First-principles data

ordered In0.5Ga0.5N in Cm, (010) surface, 15.1 Å film
functional: PBEsol
surface energy γ: 1.6 J/m^2

dicalcium cuprate in Immm, (010) surface, 3.8 Å film
functional: MACE-MPA-0 (machine-learned potential)
surface energy γ: 1.0 J/m^2

TiMoN2 (titanium molybdenum nitride) in P3m1, neutral vacant Mo site (Va(Mo)) (site 1 of 2), 32-atom cell
functional: PBE
average DOS within approximately ±0.4 eV of the Fermi level: 0.476 states/eV per atom

Ga5AlAs4Sb2 in P1, Pb incorporated on the Ga sublattice (Pb(Ga)) (site 3 of 5), 1 in 10
functional: r2SCAN+rVV10
theoretical energy gap between occupied and unoccupied states: 0.000 eV

Au-Bi compound Au3Bi in Pmmn, (001) surface, 12.3 Å film
functional: PBE
average nearest-neighbor distance ⟨dNN⟩: 2.896 Å
slab thickness between the outermost nuclei: 10.46 Å
minimum interatomic distance: 2.836 Å

VCo2Si6 in P-3m1, As substituting for Si (next to 1 Co, 3 Si and 3 V), 1 in 24
functional: PBE
energy of substitution: 0.3 eV

ScCu2N2I in P-6m2, (11-20) surface, 9.7 Å film
functional: LDA
average DOS within approximately ±0.2 eV of the Fermi level: 0.613 states/eV per atom

magnesium metasilicate in C2/m, (001) surface, 11.1 Å film
functional: PBE
E_vac − E_CBM: 3.5 eV